At the HSE06+D3(BJ) level, a 2D slab of ordered InSbSe1.5Te1.5 (#12) (layer number N = 1) shows a calculated energy band gap of 0.00 eV.
At the hybrid DFT (HSE06) level, Ag3TaSSe3 (#160) shows a calculated energy band gap of 2.51 eV.